Computed values

[r2SCAN+U] NaZr2TiF11 (space group #12): elastic constant C11 = 131 GPa, elastic constant C12 = 15.9 GPa, elastic constant C13 = 56.2 GPa, elastic constant C22 = 122 GPa, elastic constant C23 = 46.4 GPa, elastic constant C33 = 144 GPa